{"formula": "a-InGaZnO₄", "case": "Zn atom (bonded to 4 O; 3.66 Å from the defect) at interstitial H (charge -1; as a hydroxyl; nearest metals Zn at 2.1 Å, Ga at 2.4 Å, In at 2.5 Å, Zn at 2.6 Å and Zn at 2.7 Å)", "xc": "LAK on r2SCAN geometries", "remark": "such values missed their lab check; a learned potential made the glass; metals trap two of the electrons, and in HSE06 such forms are almost never as stable as charge +1; includes a lasting rearrangement of the glass; the sign means little, as η is near 1", "zinc-67 quadrupolar coupling C_Q [MHz]": -17.7}